Relaxed structures from a DFT study of interstitial C near the interface of SiO2 on 4H-SiC(1-100)

They can include metastable forms and reference structures, such as a clean host or a free molecule. Learned potentials proposed many of the starting structures, and made any amorphous part.

A periodic cell (C81H4O69Si112, net moment 2 μB), relaxed in HSE06:
266
Lattice="12.3112 0 0 0 10.0772 0 -0.1149 0.7693 25.09" pbc="T T T"
Si 4.523 5.252 0.149
C 7.769 7.048 0.141
C 4.581 7.167 0.099
Si 7.628 5.137 0.153
C 1.494 7.166 0.236
H 3.036 10.014 0.18
Si 10.761 5.112 0.328
Si 1.482 5.275 0.318
C 10.763 7.006 0.304
C 6.073 4.541 1.011
Si 6.142 7.741 0.962
Si 6.096 2.657 1.115
Si 3.027 2.768 1.126
C 9.159 4.506 1.09
Si 3.061 7.743 1.123
Si 9.244 7.728 1.114
C 6.16 9.62 1.139
Si 12.296 2.631 1.169
Si 9.189 2.662 1.208
C 12.303 4.518 1.181
C 3.039 4.662 1.184
Si 12.28 7.738 1.177
C 3.045 9.612 1.202
C 9.202 9.619 1.165
C 12.236 9.618 1.203
Si 1.502 0.179 2.049
Si 4.598 0.181 2.02
C 7.635 2.014 2.023
C 1.531 2.073 2.039
C 4.555 2.083 2.002
Si 7.665 0.141 2.063
Si 10.722 0.164 2.099
C 10.741 2.061 2.076
C 6.108 7.08 2.719
Si 6.112 5.172 2.826
C 9.256 7.073 2.838
Si 3.051 5.24 2.948
Si 9.184 5.168 2.874
C 3.061 7.127 2.922
C 12.285 7.09 2.947
Si 12.282 5.189 2.951
Si 7.657 7.696 3.543
C 7.646 4.449 3.683
Si 7.653 2.613 3.775
Si 1.515 2.701 3.821
Si 4.579 2.697 3.797
Si 10.737 2.69 3.838
C 1.514 4.592 3.845
C 4.596 4.596 3.802
C 10.723 4.585 3.816
Si 1.517 7.742 3.823
Si 4.626 7.737 3.771
Si 10.733 7.719 3.831
C 1.503 9.63 3.829
C 4.599 9.623 3.804
C 7.669 9.568 3.844
C 10.738 9.604 3.857
Si 3.052 0.181 4.704
Si 6.119 0.157 4.717
Si 9.212 0.151 4.746
Si 12.281 0.182 4.729
C 9.197 2.049 4.716
C 3.049 2.08 4.705
C 6.117 2.05 4.688
C 12.281 2.082 4.717
C 7.62 6.73 5.036
Si 7.651 5.005 5.465
Si 1.508 5.237 5.617
Si 4.612 5.238 5.582
Si 10.717 5.236 5.598
C 1.516 7.131 5.613
C 4.632 7.143 5.593
C 10.726 7.135 5.632
C 7.692 7.448 6.188
Si -0.03 2.731 6.487
Si 3.039 2.728 6.474
Si 6.116 2.687 6.466
Si 9.217 2.694 6.499
C 3.058 4.619 6.493
C 6.122 4.572 6.465
C 9.197 4.584 6.477
C 12.265 4.62 6.497
Si -0.023 7.755 6.514
Si 3.06 7.755 6.492
C -0.024 9.645 6.511
C 3.045 9.644 6.49
C 6.092 9.713 6.527
C 9.263 9.717 6.555
Si 6.021 7.861 6.664
Si 9.345 7.864 6.691
C 4.57 2.109 7.345
Si 4.557 0.233 7.387
Si 10.789 0.245 7.431
C 1.498 2.1 7.363
C 7.665 2.097 7.367
C 10.77 2.126 7.416
Si 1.509 10.281 7.385
Si 7.675 10.292 7.397
Si 6.124 5.243 8.237
Si 3.055 5.241 8.287
Si 12.261 5.245 8.288
Si 9.208 5.251 8.266
C -0.033 7.139 8.306
C 3.06 7.137 8.286
C 6.094 7.133 8.366
C 9.268 7.142 8.397
Si 1.488 2.719 9.135
Si 4.588 2.732 9.094
Si 7.665 2.733 9.129
C 7.657 4.624 9.103
C 4.584 9.64 9.148
Si 10.759 2.743 9.202
C 1.49 4.609 9.154
C 4.608 4.616 9.176
C 10.729 4.628 9.221
Si 1.515 7.764 9.168
Si 4.586 7.753 9.217
Si 7.677 7.765 9.201
C 1.503 9.652 9.169
C 7.682 9.65 9.163
C 10.773 9.665 9.205
Si 10.771 7.772 9.265
C 3.049 2.068 9.923
C 6.11 2.092 9.961
C 9.199 2.103 10.026
Si 3.054 10.252 10.032
Si 6.126 10.285 10.006
C -0.008 2.122 10.123
Si -0.014 10.297 10.11
Si 9.222 10.296 10.062
Si 1.482 5.256 10.924
Si 7.649 5.257 10.853
C 1.518 7.147 10.946
Si 4.645 5.241 10.993
Si 10.72 5.279 11.033
C 4.647 7.134 10.987
C 7.68 7.154 10.976
C 10.73 7.172 11.056
Si 3.034 2.721 11.618
Si 6.069 2.695 11.713
Si 9.211 2.706 11.797
C 3.031 4.606 11.75
C 9.12 4.585 11.789
Si 3.096 7.715 11.812
Si -0.015 7.783 11.85
C 3.07 9.589 11.814
C 6.138 9.699 11.772
Si -0.009 2.775 11.937
C 6.208 4.567 11.858
C -0.044 4.67 11.937
Si 6.17 7.826 11.858
Si 9.177 7.84 11.904
C -0.012 9.649 11.905
C 9.223 9.717 11.851
C 4.517 2.112 12.589
C 7.605 2.142 12.637
C 1.617 2.074 12.665
C 10.737 2.109 12.721
Si 1.571 10.25 12.708
Si 4.592 10.302 12.659
Si 7.649 10.354 12.68
Si 10.764 10.315 12.803
O 8.694 4.964 13.141
O 3.243 6.936 13.26
O -0.03 7.12 13.348
Si 7.154 4.464 13.518
Si 2.978 5.341 13.46
O 6.375 7.532 13.485
O 8.968 7.592 13.532
Si 0.087 5.518 13.628
H 10.665 2.5 13.744
O 2.131 2.541 13.945
O 7.317 2.854 13.874
Si 3.77 2.793 14.126
H 4.634 9.855 14.065
O 1.559 5.225 14.208
O 1.728 9.75 14.239
O 7.607 9.752 14.196
O 4.005 4.417 14.323
Si 7.65 8.125 14.349
O 10.821 9.848 14.373
O 11.381 5.104 14.809
O 6.634 5.131 14.856
O 4.209 2.097 15.487
O 2.793 7.766 15.745
Si 1.762 9.023 15.677
O 7.646 7.837 15.936
Si 11.184 9.424 15.897
O 0.238 8.547 15.97
O 11.018 3.106 16.448
Si 11.336 4.691 16.371
Si 6.106 5.177 16.378
O 5.076 6.427 16.453
O 9.957 8.676 16.603
O 11.496 0.628 16.807
Si 3.99 7.545 16.826
O 2.288 10.112 16.767
Si 4.204 2.849 16.92
O 5.483 3.806 16.964
O 2.953 3.855 17.096
O 0.45 4.931 17.139
O 10.129 5.457 17.098
O 4.63 9.04 17.09
Si 8.509 8.356 17.241
O 7.425 5.282 17.251
Si 11.689 2.047 17.467
O 0.928 2.427 17.705
Si 3.601 10.161 17.725
Si 1.53 3.924 17.834
O 4.191 1.581 17.932
Si 8.797 5.537 18.009
O 7.777 9.64 17.958
O 3.254 7.119 18.208
O 8.677 7.144 18.34
O 11.027 2.162 18.926
O 8.878 4.362 19.14
O 3.209 9.605 19.196
O 1.807 4.32 19.372
Si 3.348 8.024 19.548
Si 8.019 10.205 19.49
O 9.593 9.8 19.61
O 7.88 1.783 19.765
O 4.832 7.768 20.12
Si 8.545 3.243 20.297
O 11.723 8.178 20.323
Si 11.267 2.171 20.526
O 2.103 7.616 20.463
O 7.018 9.315 20.462
Si 10.684 9.378 20.72
Si 1.198 4.339 20.866
O 11.529 0.653 21.033
O 0.176 3.099 21.014
O 0.402 5.748 21.038
Si 6.116 8.065 21.047
O 9.885 2.79 21.089
Si 0.628 7.353 21.052
O 6.94 6.677 21.224
O 7.755 4.168 21.406
O 2.417 4.127 21.944
O 9.694 8.941 21.909
Si 7.796 5.631 22.133
O 9.249 6.384 22.314
O 5.478 8.336 22.501
O 0.631 7.891 22.56
Si 9.403 7.848 23.024
O 2.918 8.981 23.091
Si 2.726 4.483 23.491
Si 1.401 8.782 23.641
Si 4.453 8.918 23.578
O 4.078 5.386 23.738
O 7.313 5.446 23.68
O 0.761 10.29 23.696
O 4.964 10.473 23.722
O 10.496 0.834 23.896
O 7.646 0.873 23.861
O 1.448 5.401 23.913
O 8.032 8.203 23.863
H 10.725 5.449 24.013
O 10.69 8.062 23.99
Si 6.166 1.093 24.541
Si 11.979 1.018 24.577
Si 9.072 1.181 24.595
O 2.845 3.244 24.572
O 5.943 2.697 24.727
O -0.1 2.634 24.781
O 9.096 2.798 24.797

A periodic cell (C81H4O69Si112), relaxed in HSE06:
266
Lattice="12.3112 0 0 0 10.0772 0 -0.1149 0.7693 25.09" pbc="T T T"
C 7.805 7.092 0.112
C 4.618 7.206 0.11
Si 7.64 5.181 0.171
Si 4.54 5.288 0.155
C 1.493 7.191 0.214
H 3.023 10.046 0.159
Si 1.487 5.3 0.306
Si 10.758 5.149 0.364
C 10.763 7.041 0.364
Si 6.224 7.79 0.929
C 6.087 4.588 1.031
Si 6.108 2.71 1.119
Si 3.033 2.799 1.111
C 9.159 4.552 1.134
Si 3.06 7.77 1.084
C 6.183 9.674 1.124
Si 9.193 2.706 1.232
Si 12.304 2.656 1.167
C 0.001 4.543 1.179
C 3.043 4.69 1.17
Si 9.229 7.766 1.177
Si 12.297 7.766 1.186
C 3.048 9.64 1.179
C 12.245 9.645 1.201
C 9.204 9.662 1.18
Si 1.51 0.201 2.042
Si 4.604 0.234 1.976
C 1.541 2.095 2.033
C 4.561 2.114 1.976
Si 7.671 0.2 2.076
Si 10.732 0.194 2.1
C 7.637 2.096 2.063
C 10.751 2.089 2.078
C 6.249 7.136 2.668
Si 3.062 5.247 2.941
Si 6.109 5.237 2.861
Si 9.187 5.22 2.915
C 0.004 7.108 2.949
C 3.074 7.144 2.876
C 9.237 7.115 2.934
Si 12.295 5.207 2.952
Si 4.706 7.828 3.486
Si 1.524 2.713 3.818
Si 4.57 2.696 3.78
Si 7.651 2.715 3.825
Si 10.748 2.712 3.838
C 1.521 4.608 3.842
C 4.577 4.568 3.788
C 7.643 4.609 3.795
C 10.734 4.599 3.817
Si 7.683 7.739 3.772
Si 10.768 7.738 3.833
Si 1.547 7.753 3.831
C 1.509 9.636 3.823
C 7.677 9.626 3.835
C 4.608 9.671 3.76
C 10.745 9.628 3.856
Si 3.051 0.175 4.694
Si 6.133 0.181 4.692
Si 9.208 0.188 4.73
Si 12.287 0.191 4.726
C -0.023 2.09 4.713
C 3.049 2.067 4.697
C 6.116 2.073 4.688
C 9.201 2.087 4.715
C 5.075 6.906 4.987
Si 1.52 5.221 5.624
Si 4.667 5.156 5.623
Si 7.655 5.226 5.578
Si 10.741 5.228 5.598
C 1.51 7.125 5.627
C 7.7 7.124 5.581
C 10.753 7.119 5.608
C 4.421 6.953 6.179
Si 3.031 2.692 6.472
Si 6.136 2.681 6.464
Si 9.207 2.711 6.491
Si 12.272 2.719 6.488
C 6.171 4.548 6.493
C 3.044 4.564 6.493
C 9.207 4.601 6.479
C 12.269 4.606 6.5
Si 12.269 7.747 6.513
Si 9.231 7.753 6.493
C 6.116 9.611 6.474
C 9.213 9.637 6.503
C 12.273 9.636 6.503
C 3.02 9.667 6.5
Si 6.242 7.745 6.566
Si 2.911 7.814 6.666
C 4.588 2.071 7.327
C 1.48 2.088 7.37
C 7.668 2.065 7.357
C 10.746 2.096 7.398
Si 1.479 10.288 7.397
Si 4.578 10.259 7.366
Si 7.674 10.259 7.377
Si 10.745 10.277 7.401
Si 6.117 5.221 8.238
Si 3.042 5.235 8.278
Si 9.202 5.231 8.261
Si 12.255 5.231 8.288
C 6.163 7.117 8.307
C 9.204 7.128 8.272
C 12.257 7.127 8.304
C 2.981 7.133 8.399
Si 1.474 2.71 9.135
Si 4.585 2.712 9.076
Si 7.659 2.71 9.123
C 7.654 4.597 9.102
C 4.586 9.617 9.129
Si 10.744 2.722 9.189
C 1.478 4.595 9.158
C 4.598 4.604 9.166
C 10.719 4.612 9.213
Si 4.6 7.734 9.174
Si 1.46 7.754 9.233
Si 7.69 7.757 9.191
Si 10.718 7.755 9.195
C 1.479 9.642 9.177
C 7.677 9.639 9.152
C 10.747 9.646 9.182
C 3.043 2.054 9.909
C 6.101 2.075 9.954
C 9.19 2.086 10.023
Si 3.047 10.235 10.015
Si 6.121 10.27 9.996
C -0.028 2.107 10.116
Si -0.04 10.284 10.101
Si 9.211 10.284 10.053
Si 7.644 5.236 10.846
Si 1.466 5.242 10.927
Si 4.639 5.226 10.981
Si 10.706 5.263 11.021
C 1.482 7.133 10.993
C 4.657 7.119 10.951
C 7.68 7.136 10.96
C 10.697 7.158 11.002
Si 3.025 2.708 11.605
Si 6.06 2.682 11.706
C 3.023 4.595 11.742
Si 9.201 2.692 11.792
C 9.112 4.569 11.785
Si 3.097 7.702 11.793
Si 6.168 7.811 11.843
Si 12.252 7.769 11.846
C 3.065 9.575 11.797
C 6.131 9.684 11.761
C 9.213 9.704 11.843
Si -0.026 2.76 11.929
C 6.2 4.554 11.851
C 12.251 4.654 11.931
Si 9.167 7.827 11.89
C -0.034 9.635 11.899
C 4.505 2.1 12.581
C 7.594 2.128 12.63
Si 4.583 10.289 12.647
C 1.605 2.06 12.652
C 10.723 2.097 12.719
Si 1.56 10.232 12.693
Si 7.639 10.34 12.67
Si 10.75 10.306 12.802
O 8.689 4.95 13.137
O 3.281 6.928 13.241
O 12.178 7.104 13.342
Si 2.975 5.34 13.447
Si 7.149 4.45 13.511
O 6.379 7.516 13.47
O 8.966 7.58 13.519
Si 0.06 5.509 13.618
H 10.652 2.492 13.74
O 2.115 2.536 13.931
O 7.307 2.84 13.867
Si 3.755 2.786 14.114
H 4.626 9.84 14.053
O 1.547 5.263 14.182
O 1.729 9.729 14.224
O 7.6 9.739 14.186
O 3.987 4.409 14.319
Si 7.65 8.113 14.34
O 10.815 9.848 14.376
O 6.632 5.122 14.848
O 11.376 5.069 14.806
O 4.197 2.089 15.475
O 2.794 7.752 15.742
Si 1.766 9.012 15.667
O 7.649 7.835 15.931
Si 11.187 9.418 15.898
O 0.241 8.54 15.961
Si 11.336 4.674 16.371
Si 6.111 5.167 16.371
O 5.083 6.418 16.445
O 11.019 3.09 16.452
O 9.962 8.666 16.601
O 11.503 0.615 16.819
Si 3.998 7.537 16.819
O 2.294 10.101 16.755
Si 4.205 2.843 16.907
O 5.488 3.794 16.951
O 2.958 3.853 17.088
O 0.452 4.92 17.133
O 10.133 5.448 17.097
O 4.638 9.034 17.071
O 7.431 5.27 17.245
Si 8.513 8.353 17.238
Si 11.699 2.037 17.471
O 0.94 2.419 17.7
Si 3.61 10.154 17.71
Si 1.537 3.919 17.828
O 4.197 1.575 17.918
Si 8.799 5.532 18.006
O 7.796 9.642 17.965
O 3.277 7.115 18.21
O 8.676 7.139 18.334
O 11.045 2.173 18.931
O 8.883 4.366 19.145
O 3.231 9.602 19.186
O 1.818 4.324 19.363
Si 3.383 8.024 19.547
Si 8.045 10.212 19.496
O 9.619 9.808 19.614
O 7.903 1.79 19.775
O 4.87 7.776 20.113
Si 8.565 3.252 20.31
O 11.769 8.2 20.282
Si 11.291 2.186 20.53
O 2.147 7.618 20.475
O 7.05 9.324 20.473
Si 10.729 9.39 20.707
Si 1.218 4.359 20.86
O 11.567 0.668 21.026
O 0.196 3.119 21.019
O 0.423 5.769 21.026
Si 0.657 7.372 21.035
O 9.909 2.799 21.095
Si 6.143 8.077 21.056
O 6.969 6.692 21.247
O 7.787 4.184 21.424
O 2.442 4.16 21.934
O 9.773 8.94 21.914
Si 7.832 5.648 22.152
O 9.289 6.399 22.322
O 0.634 7.929 22.538
O 5.489 8.366 22.498
Si 9.451 7.863 23.034
O 2.933 9.008 23.102
Si 2.743 4.518 23.483
Si 1.404 8.812 23.627
Si 4.473 8.955 23.581
O 4.094 5.422 23.741
O 7.351 5.469 23.7
O 0.765 10.32 23.688
O 4.983 10.514 23.715
O 8.072 8.227 23.844
O 7.663 0.911 23.853
O 10.5 0.873 23.9
O 1.458 5.43 23.898
H 10.692 5.497 24.046
O 10.7 8.098 24.046
Si 6.185 1.145 24.531
Si 11.986 1.046 24.575
Si 9.079 1.218 24.606
O 2.853 3.272 24.557
O 5.975 2.75 24.726
O -0.092 2.662 24.78
O 9.092 2.836 24.822

A periodic cell (C81H4O69Si112, charge -1, net moment 1 μB), relaxed in HSE06:
266
Lattice="12.3112 0 0 0 10.0772 0 -0.1149 0.7693 25.09" pbc="T T T"
C 7.796 7.09 0.11
C 4.608 7.205 0.106
Si 7.631 5.18 0.18
Si 4.533 5.286 0.159
C 1.479 7.19 0.208
H 3.011 10.048 0.155
Si 1.477 5.299 0.307
Si 10.747 5.148 0.373
C 10.752 7.039 0.37
Si 6.216 7.787 0.932
C 6.079 4.585 1.03
Si 6.098 2.707 1.122
Si 3.026 2.796 1.114
C 9.15 4.549 1.139
Si 3.047 7.769 1.086
C 6.174 9.671 1.124
Si 9.182 2.703 1.239
Si 12.295 2.654 1.172
C 12.304 4.541 1.179
C 3.033 4.688 1.165
Si 9.216 7.761 1.188
Si 12.287 7.763 1.192
C 3.037 9.639 1.173
C 12.235 9.643 1.202
C 9.194 9.659 1.186
Si 1.503 0.198 2.046
Si 4.592 0.228 1.981
C 1.532 2.093 2.032
C 4.551 2.108 1.972
Si 7.659 0.193 2.087
Si 10.722 0.191 2.107
C 7.627 2.092 2.066
C 10.742 2.087 2.081
C 6.244 7.13 2.658
Si 3.058 5.249 2.941
Si 6.095 5.241 2.875
Si 9.175 5.221 2.925
C 3.055 7.145 2.86
C 9.222 7.115 2.943
Si 12.289 5.206 2.957
C -0.007 7.106 2.95
Si 4.693 7.808 3.503
Si 1.52 2.713 3.821
Si 4.563 2.697 3.78
Si 7.639 2.715 3.831
Si 10.739 2.71 3.843
C 1.514 4.606 3.84
C 4.567 4.559 3.782
C 7.635 4.607 3.8
C 10.728 4.597 3.819
Si 1.542 7.749 3.831
Si 7.654 7.727 3.804
Si 10.757 7.734 3.84
C 1.5 9.634 3.821
C 7.666 9.619 3.841
C 4.594 9.667 3.753
C 10.737 9.625 3.86
Si 3.047 0.171 4.694
Si 6.119 0.168 4.699
Si 9.197 0.182 4.735
Si 12.282 0.188 4.728
C 3.042 2.064 4.696
C 6.106 2.068 4.686
C 9.194 2.083 4.717
C 12.283 2.088 4.714
C 5.124 6.936 4.963
Si 1.524 5.225 5.624
Si 4.664 5.226 5.604
Si 7.648 5.237 5.586
Si 10.739 5.228 5.603
C 1.511 7.127 5.624
C 7.715 7.122 5.613
C 10.758 7.118 5.614
C 4.467 6.998 6.236
Si 3.034 2.7 6.468
Si 6.128 2.692 6.46
Si 9.203 2.709 6.493
Si 12.272 2.718 6.489
C 3.048 4.569 6.486
C 6.16 4.556 6.488
C 9.207 4.597 6.482
C 12.27 4.605 6.5
Si 6.17 7.72 6.548
Si 9.23 7.746 6.502
Si 12.277 7.744 6.509
C 6.117 9.611 6.476
C 9.214 9.634 6.508
C 12.272 9.635 6.505
C 3.015 9.661 6.497
Si 2.942 7.793 6.654
C 4.585 2.07 7.325
C 1.481 2.087 7.368
C 7.664 2.064 7.355
C 10.746 2.094 7.399
Si 1.484 10.284 7.39
Si 4.581 10.251 7.355
Si 7.665 10.252 7.37
Si 10.745 10.274 7.4
Si 6.124 5.235 8.233
Si 3.053 5.239 8.266
Si 9.207 5.231 8.262
Si 12.262 5.23 8.285
C 6.202 7.119 8.336
C 9.221 7.125 8.285
C 12.267 7.125 8.306
C 2.989 7.13 8.405
Si 1.48 2.709 9.128
Si 4.589 2.713 9.068
Si 7.662 2.709 9.117
C 7.66 4.593 9.103
C 4.593 9.614 9.126
Si 10.748 2.721 9.186
C 1.486 4.593 9.156
C 4.605 4.604 9.164
C 10.726 4.61 9.216
Si 4.623 7.727 9.157
Si 1.473 7.752 9.228
Si 7.705 7.753 9.198
Si 10.73 7.753 9.196
C 1.484 9.641 9.175
C 7.686 9.638 9.155
C 10.753 9.644 9.184
C 3.049 2.051 9.907
C 6.106 2.073 9.952
C 9.195 2.085 10.023
Si 3.056 10.231 10.006
Si 6.127 10.266 9.988
Si 9.216 10.282 10.05
C -0.021 2.106 10.115
Si -0.033 10.282 10.096
Si 7.653 5.237 10.841
Si 1.475 5.242 10.92
Si 4.646 5.227 10.972
Si 10.713 5.262 11.018
C 1.491 7.132 10.994
C 4.666 7.119 10.953
C 7.698 7.136 10.976
C 10.709 7.157 11.009
Si 3.032 2.706 11.598
Si 6.067 2.682 11.697
C 3.031 4.594 11.74
Si 9.207 2.692 11.788
C 6.207 4.553 11.849
C 9.119 4.568 11.786
Si 3.107 7.699 11.787
Si -0.048 7.767 11.845
Si 6.178 7.807 11.84
C 3.071 9.574 11.795
C 6.138 9.683 11.76
C 9.221 9.703 11.846
Si -0.018 2.759 11.923
C -0.052 4.652 11.931
Si 9.179 7.824 11.896
C -0.027 9.634 11.899
C 1.613 2.06 12.648
C 4.513 2.099 12.578
C 7.6 2.128 12.629
Si 4.591 10.287 12.64
C 10.73 2.098 12.717
Si 1.568 10.232 12.685
Si 7.646 10.34 12.666
Si 10.757 10.306 12.796
O 8.696 4.949 13.14
O 3.284 6.928 13.242
O 12.193 7.105 13.346
Si 2.982 5.339 13.44
Si 7.154 4.45 13.503
O 6.388 7.519 13.475
O 8.982 7.585 13.533
Si 0.071 5.508 13.612
H 10.66 2.493 13.738
O 2.121 2.532 13.931
O 7.314 2.841 13.868
H 4.63 9.844 14.049
Si 3.761 2.785 14.106
O 1.555 5.258 14.184
O 1.731 9.735 14.223
O 7.607 9.743 14.188
O 3.992 4.408 14.32
Si 7.659 8.117 14.337
O 10.822 9.854 14.377
O 6.639 5.119 14.846
O 11.386 5.072 14.806
O 4.2 2.092 15.473
O 2.798 7.757 15.74
Si 1.77 9.016 15.661
O 7.654 7.841 15.932
Si 11.191 9.422 15.894
O 0.246 8.544 15.965
Si 11.34 4.677 16.367
Si 6.114 5.169 16.363
O 5.087 6.421 16.444
O 11.023 3.093 16.453
O 9.969 8.672 16.606
O 11.507 0.617 16.821
Si 4.002 7.54 16.813
O 2.298 10.104 16.753
Si 4.207 2.846 16.901
O 5.489 3.799 16.952
O 2.96 3.854 17.09
O 0.453 4.922 17.138
O 10.135 5.448 17.095
O 4.643 9.036 17.07
O 7.431 5.274 17.245
Si 8.517 8.356 17.236
Si 11.701 2.04 17.471
O 0.942 2.421 17.705
Si 3.614 10.157 17.706
Si 1.539 3.922 17.831
O 4.2 1.578 17.915
Si 8.801 5.533 18.003
O 7.799 9.643 17.967
O 3.28 7.119 18.204
O 8.681 7.141 18.333
O 11.044 2.176 18.93
O 8.884 4.366 19.141
O 3.235 9.605 19.182
O 1.821 4.326 19.365
Si 3.385 8.026 19.543
Si 8.044 10.212 19.499
O 9.618 9.813 19.619
O 7.901 1.793 19.775
O 4.874 7.777 20.104
Si 8.562 3.256 20.31
O 11.771 8.206 20.272
Si 11.29 2.189 20.529
O 2.147 7.621 20.467
O 7.048 9.325 20.474
Si 10.73 9.391 20.709
Si 1.218 4.364 20.862
O 11.567 0.671 21.023
O 0.193 3.125 21.014
O 0.422 5.775 21.017
Si 0.657 7.378 21.031
O 9.907 2.802 21.093
Si 6.139 8.079 21.061
O 6.963 6.693 21.248
O 7.784 4.189 21.419
O 2.438 4.164 21.936
O 9.777 8.935 21.913
Si 7.83 5.651 22.157
O 9.288 6.401 22.311
O 0.628 7.939 22.529
O 5.472 8.368 22.492
Si 9.449 7.86 23.038
O 2.922 9.013 23.099
Si 2.736 4.521 23.49
Si 1.394 8.815 23.631
Si 4.462 8.955 23.587
O 4.088 5.423 23.739
O 7.354 5.467 23.701
O 0.751 10.322 23.685
O 4.979 10.513 23.711
O 8.066 8.218 23.836
O 7.657 0.908 23.854
O 10.489 0.872 23.902
O 1.448 5.431 23.893
O 10.694 8.096 24.049
H 10.677 5.501 24.051
Si 6.178 1.141 24.538
Si 11.974 1.044 24.582
Si 9.069 1.214 24.616
O 2.843 3.271 24.555
O 5.97 2.747 24.725
O -0.104 2.66 24.78
O 9.084 2.833 24.826
